Computed values

formula & case & functional & remark & activation barrier (from the adsorbed state) [eV] & transition-state energy (relative to the separated reactants) [eV] & reverse barrier (from the adsorbed products) [eV] & overall barrier (largest rise from any state to a later one, desorption included) [eV] \\
\hline
OH-terminated α-cristobalite SiO$_2$(101), 4.9 single SiOH/nm² & reaction O-H* + SiMe3(OEt) → O-SiMe3* + EtOH (first ligand exchange), A = 1.63 nm² per surface cell & rev-vdW-DF2//r2SCAN+rVV10 & r2SCAN+rVV10 missed its lab check on barriers & 1.27 & 0.45 & 1.67 & 1.27 \\